hR3-calcium disilicide by r2SCAN → Drude plasma frequency in the a direction 1.8 eV, plasma energy along the c axis 2.5 eV
tetragonal MgZnSe2 (P-4m2, #115) by r2SCAN (remark: signs depend on the cell's orientation) → second-order nonlinear coefficient d31 -9.14 pm/V